Within rev-vdW-DF2, InGa3As2N2 [Pm] (remark: doubtful: it includes the strain energy of another functional's geometry) is found to have a mixing enthalpy with respect to Pm InGa3As4 and Pm InGa3N4 of 211.1 meV/atom.